DFT results

ytterbium selenite fluoride (space group P21/c)
functional: r2SCAN shifted to the HSE06 gap
refractive index approximately perpendicular to (001) at a wavelength of 589 nm: 1.76
b-axis refractive index at 589 nm: 1.82
principal refractive index at 589 nm (10° from a): 1.89

ordered ZnTe0.8Se0.2 (space group P3m1)
functional: r2SCAN shifted to the HSE06 gap with spin–orbit coupling
index of refraction at 589 nm for light polarized perpendicular to the c-axis: 2.88
refractive index for 589 nm light polarised parallel to the c-axis: 2.93

Nb2MnFe5B2 (space group P4/mbm)
functional: r²SCAN
electric field gradient (EFG) V_zz at niobium nuclei: 3.58 ×10²¹ V/m²
EFG asymmetry parameter η at the Nb site: 0.77
magnitude of C_Q(Nb): 27.7 MHz
Nb NQR frequency ν_NQR (highest line): 4.38 MHz
electric field gradient (EFG) V_zz at manganese nuclei: -1.05 ×10²¹ V/m²
EFG asymmetry parameter η at the Mn site: 0.80

KZn2(HPO4)(PO4) (space group P-1)
functional: r²SCAN
electron effective mass: 0.54 m₀

YFe4Zn8 (space group I4/mmm)
functional: r²SCAN
maximum spin moment within an atomic sphere: 2.68 μB
avg. spin splitting (VBM − 1 eV to VBM): 0.107 eV
average spin splitting within 1 eV above the conduction band minimum: 0.099 eV
largest transport spin polarization: 16 %
stabilization energy of the best altermagnetic state over the best competing magnetic state: 7.9 meV per magnetic atom

PdCu2Zn3 (space group P4/mmm)
functional: r²SCAN
imaginary dielectric function ε_2 (interband only) at 3 eV: 6.5
imaginary dielectric function ε_2 (interband only) at 5 eV: 5.9

LaRuAl3 (space group P63/mmc)
functional: r²SCAN
heat of formation: -0.6 eV atom⁻¹

bismuth arsenide (space group Fm-3m)
functional: HSE
calculated band-gap energy: 0.0 eV

As10Te3 (space group R-3m)
functional: r2SCAN+rVV10
G: 25.5 GPa
modulus of elasticity: 63.3 GPa
Poisson ratio: 0.24
crystal density: 6.00 g cm⁻³
bulk modulus (K): 30.4 GPa
universal anisotropy factor A_U: 3.8

Ti6Fe5Ir (space group Cmmm)
functional: r²SCAN
μ_0M_s: 0.095 T
spin polarization P at the Fermi energy: 32 %

Sr2InBiN (space group P4/mmm)
functional: r2SCAN+rVV10
unscreened Drude plasma energy: 3.18 eV
minimum Drude plasma frequency over polarization directions: 2.07 eV
energy of the lowest plasmon mode: 1.14 eV
interband threshold energy E_ib: 1.07 eV
above-plasmon transparency window width: 0.00 eV
α_s (opaque sample): 51 %

CrReO4 (space group C2/m)
functional: r2SCAN+U
product of resistivity and electron mean free path along the least favourable axis: 321 ×10⁻¹⁶ Ω m²